First-principles data

r²SCAN gives ZrBeGe (P63/mmc) a ratio of absorption cross-section to particle volume for a small sphere suspended in water at wavelengths of 400 to 700 nm of 14 μm²/μm³ and a ratio of absorption cross-section to particle volume for a small sphere suspended in water at wavelengths of 700 to 1350 nm of 5.1 μm²/μm³.
r²SCAN+rVV10 gives CdCl2·H2O (Cmcm, orthorhombic) a formation energy of -1.21 eV per atom. As measured, CdCl2(H2O) (Pnma) has a formation enthalpy of -688.4 kJ/mol (298 K).
r²SCAN gives Zr3RhIrAuZn3 (P-6, hexagonal) a first-neighbor distance r(Au–Zn) of 2.61 Å, a first-neighbor distance r(Rh–Zn) of 2.67 Å, a first-neighbor distance r(Ir–Zn) of 2.68 Å and a first-neighbor distance r(Zr–Ir) of 2.78 Å.
r²SCAN gives Pd5Bi6 (Immm) a D(E_F) with spin-orbit interaction of 0.43 per eV per atom.
r²SCAN+rVV10 gives Sn3PoSe8 (R-3m, rhombohedral) a V_zz at the Sn nucleus of 0.55 ×10²¹ V/m², an EFG asymmetry (Sn) of 0.53, a V_zz at the Po nucleus of 1.62 ×10²¹ V/m² and an EFG asymmetry (Po) of 0.01.
r²SCAN predicts that YPd3Ag2 (Cmmm, orthorhombic) has an Im ε_inter at ħω = 3 eV of 14 and an Im ε_inter at ħω = 5 eV of 7.3.
r²SCAN+rVV10 shifted to the HSE06 gap predicts that Cs2HI (R-3m, rhombohedral) has a threshold energy for direct absorption of 1 per micrometer of 4.08 eV, a calculated absorption onset relative to the band gap of 0.11 eV, a threshold energy for direct absorption of 10 per micrometer of 4.49 eV, a 589 nm absorption coefficient due to k-conserving transitions of 0.00 per μm and a photovoltaic efficiency limit of a 0.5 μm film from direct optical transitions of 0.0 %.
r²SCAN+rVV10 gives NaNpSn2Cl8 (P-1, triclinic) an effective mass of holes in a direction inclined at 21° to [110] of 7.8 m0 and an effective hole mass along a direction 22° from the a axis of 18 m0.
r²SCAN gives LuNiC2 (Amm2, orthorhombic) an atomic volume of 11.4 Å^3/atom.
r²SCAN gives CoS (P4/m) an electron effective mass of 9.60 m0.
HSE06 gives Li3Pm2TmSe6 (C2/m, monoclinic) (remark: 4f levels left out) a calculated E_g (direct) of 2.80 eV.
r²SCAN predicts that Ti6IrTe2 (P-62m, hexagonal) has a D(E_F) with spin-orbit interaction of 0.76 per eV per atom.